We ran HSE06@PBE on PbMg5S3Se3 (space group Cm, no. 8) (at 4 GPa) and found that its calculated minimum vertical band gap is 3.098 eV.
We ran r2SCANh on SnO2 (space group P42/nmc, no. 137) and found that its calculated minimum vertical band gap is 2.428 eV. When SnO2 (rutile, P42/mnm) is measured, the band gap is 3.5 eV.
When Mg2Ge (space group Fm-3m, no. 225) (lattice fixed to that of Mg2Sn) is calculated with GW (G0W0@PBE), the calculated minimum vertical band gap is 0.747 eV. Experiment gives unstrained Mg2Ge (fluorite, Fm-3m) a smallest direct gap of 1.6 eV (Γ15 to Γ1 transition, from optical spectra).
When LaTaO4 (space group P-4m2) is calculated with HSE06 hybrid DFT, the calculated minimum vertical band gap is 3.940 eV.